Computed values

Compound	Case	Theory	Square root of the one-axis MSD of tin atoms at 298 K calculated with the r²SCAN functional [Å]
Heusler Rh2CuSn	element: Sn	r²SCAN, harmonic	0.068